Simulation summary

crystal & symmetry & theory & mean bond length at the Ba site for 17-fold coordination [Å] \\
\hline
BiPt$_{2}$BaSb & P2$_{1}$/m, no. 11 & DFT-r2SCAN & 3.660 \\